Computed values

We ran harmonic transition-state theory on RPBE//rev-vdW-DF2 on CH3CH2I* → CH3CHI* + H* on Ru(0001) already carrying 9.8 × 10¹⁴ CO/cm² (supercell area of 1.02 nm²) (remark: any barrier to entering the layer is left out; further bonds break past the saddle) and found that its log10 of the reaction probability per collision from the gas (300 °C, if the layer doesn't block it) is -21.9. When the elementary step Si2H6_ad → 2 SiH3_ad on Mo(321) with a Si precoverage of 5.4 × 10¹⁴ atoms/cm² (supercell area of 1.11 nm²) is calculated with harmonic transition-state theory on RPBE//rev-vdW-DF2 (remark: the barrier may be far too high, as the top wasn't joined to the reactant; no saddle, as the path falls straight to the products; further bonds break past the saddle), the log10 of the reaction probability per collision from the gas (300 °C) is 0.0. We ran harmonic transition-state theory on optB88-vdW//rev-vdW-DF2 on the reaction chd* → cyclo[CH2CHCHCHCHCH]* + H* on Rh(111) precovered with 2.5 Me-amd per nm² (1.57 nm² cell, Me-amd: N,N'-dimethylacetamidinate, chd: 1,3-cyclohexadiene) (remark: the same calculation in rev-vdW-DF2 missed its lab check on clean surfaces' barriers; any barrier to entering the layer is left out; may be too fast, as any rise to the separated fragments isn't counted) and found that its log10 of the reaction probability per collision from the gas (300 °C, if the layer doesn't block it) is 0.0. When the reaction Ir(MeCp)(chd)* → Ir(chd)* + (MeCp)* on Ir(211) precovered with 7.7 CO per nm² (1.82 nm² cell, chd: 1,3-cyclohexadiene) is calculated with harmonic transition-state theory on RPBE//rev-vdW-DF2 (remark: any barrier to entering the layer is left out; may be too fast, as any rise to the separated fragments isn't counted), the log10 of the reaction probability per collision from the gas (300 °C, if the layer doesn't block it) is -40.5.